Simulation summary

crystal & symmetry & theory & result \\
\hline
ScNi & Cmcm, orthorhombic & r2SCAN & states at the Fermi level per eV per atom of its element (Sc 3d) 0.76; states at the Fermi level per eV per atom of its element (Ni 3d) 0.32 \\
AuGeTe & Pmn21 & r2SCAN+rVV10 & states at the Fermi level per eV per atom of its element (Au 5d) 0.12; states at the Fermi level per eV per atom of its element (Ge 4s) 0.096; states at the Fermi level per eV per atom of its element (Ge 4p) 0.29; states at the Fermi level per eV per atom of its element (Te 5s) 0.010; states at the Fermi level per eV per atom of its element (Te 5p) 0.35 \\
Hf3Te & I-4 & r2SCAN & states at the Fermi level per eV per atom of its element (Hf 5d) 0.67; states at the Fermi level per eV per atom of its element (Te 5s) 0.015; states at the Fermi level per eV per atom of its element (Te 5p) 0.063 \\
Ca3Pd2Ag & Cmmm & r2SCAN & states at the Fermi level per eV per atom of its element (Ca 3d) 0.23; states at the Fermi level per eV per atom of its element (Pd 4d) 0.068; states at the Fermi level per eV per atom of its element (Ag 4d) 0.020 \\
Mg₆AuGa₂ & P6̄2m, hexagonal & r2SCAN & states at the Fermi level per eV per atom of its element (Au 5d) 0.029; states at the Fermi level per eV per atom of its element (Ga 4s) 0.043; states at the Fermi level per eV per atom of its element (Ga 4p) 0.77 \\
MnPt₅Cu₂ & I4/mmm, tetragonal & r2SCAN & states at the Fermi level per eV per atom of its element (Mn 3d) 0.21; states at the Fermi level per eV per atom of its element (Pt 5d) 0.66; states at the Fermi level per eV per atom of its element (Cu 3d) 0.25 \\
MnPd3In2 & P4/mmm & r2SCAN & states at the Fermi level per eV per atom of its element (Mn 3d) 0.27; states at the Fermi level per eV per atom of its element (Pd 4d) 0.22; states at the Fermi level per eV per atom of its element (In 5s) 0.086; states at the Fermi level per eV per atom of its element (In 5p) 0.34 \\
CeSiI & P3̄m1, trigonal & r2SCAN+rVV10 & states at the Fermi level per eV per atom of its element (Ce 5d) 0.31; states at the Fermi level per eV per atom of its element (Ce 4f) 0.56; states at the Fermi level per eV per atom of its element (Si 3p) 0.16; states at the Fermi level per eV per atom of its element (I 5p) 0.035 \\
Ti5CuBi3 & P63/mcm & r2SCAN & states at the Fermi level per eV per atom of its element (Ti 3d) 0.84; states at the Fermi level per eV per atom of its element (Cu 3d) 0.15; states at the Fermi level per eV per atom of its element (Bi 6s) 0.007; states at the Fermi level per eV per atom of its element (Bi 6p) 0.056 \\
Hf2BiP & P63/mmc & r2SCAN & states at the Fermi level per eV per atom of its element (Hf 5d) 0.40; states at the Fermi level per eV per atom of its element (Bi 6s) 0.007; states at the Fermi level per eV per atom of its element (Bi 6p) 0.048; states at the Fermi level per eV per atom of its element (P 3p) 0.019 \\
La₃Pt₃Bi₄ & I4̄3d, cubic & r2SCAN+rVV10 & states at the Fermi level per eV per atom of its element (La 5d) 0.75; states at the Fermi level per eV per atom of its element (La 4f) 0.11; states at the Fermi level per eV per atom of its element (Pt 5d) 0.43; states at the Fermi level per eV per atom of its element (Bi 6s) 0.020; states at the Fermi level per eV per atom of its element (Bi 6p) 0.79 \\
La₂CuZn₄Si₃ & P4̄m2, tetragonal & r2SCAN & states at the Fermi level per eV per atom of its element (La 5d) 0.40; states at the Fermi level per eV per atom of its element (La 4f) 0.058; states at the Fermi level per eV per atom of its element (Cu 3d) 0.054; states at the Fermi level per eV per atom of its element (Zn 3d) 0.008; states at the Fermi level per eV per atom of its element (Si 3p) 0.16 \\